Computed values

compound & space group & system & method & result \\
\hline
Nb$_{3}$Mo$_{5}$ intermetallic & P4/mmm & - & PET-OMAD-S (machine-learned potential) & minimum optical phonon frequency ω$_{min}$ at the Γ point (imaginary modes negative) 67.95 cm^-1 \\
KAuCdS2 & P2/c & +1% uniaxial strain along [100] & hybrid DFT (HSE06) & calculated minimum direct energy gap 3.454 eV; harmonic average of the effective mass of holes over crystal directions 0.925 m_0; E$_{strain}$ 0.142 meV atom⁻¹; σ (uniaxial, tension positive) 0.232 GPa \\
C26H26S2 & P-1 & at 1 GPa & DFT (LDA) & harmonic average of the effective mass of holes over crystal directions 1.612 m_0 \\
Ba$_{2}$TlSbO$_{6}$ & Fm$\bar{3}$m & ε$_{biax}$ = -4.5% in the (001) plane & hybrid DFT (HSE06) & volume per atom 14.1 A^3/atom \\
RuPt$_{3}$ intermetallic & P4/nmm & - & DFT (r2SCAN) & lattice parameter along the a axis 2.737 angstrom; c-axis length 15.89 angstrom; crystallographic density D$_{x}$ 19.14 g/cm3; nearest-neighbor distance averaged over all atoms 2.704 angstrom; smallest first-neighbour distance of ruthenium 2.602 angstrom; longest Ru–X distance (X = first-shell neighbor) 2.764 angstrom \\
VRu$_{3}$ intermetallic & Pm$\bar{3}$m & - & DFT (r2SCAN) & formation energy -0.09 eV atom⁻¹ \\
Cs$_{2}$K$_{2}$ZrSe$_{4}$ (cesium potassium zirconium selenide) & C222 & - & optB88-vdW & volume per atom 45.0 A^3/atom \\
Ba$_{2}$LuWO$_{6}$ (barium lutetium tungsten oxide) & P4/mmm & P4/mmm ordering, 67% unlike pairs & DFT (r2SCAN) & DOS within ~0.4 eV of E$_{F}$ 0.290 states/eV per atom; energy difference ΔE with respect to the Fm$\bar{3}$m ordered configuration 47.40 meV atom⁻¹ \\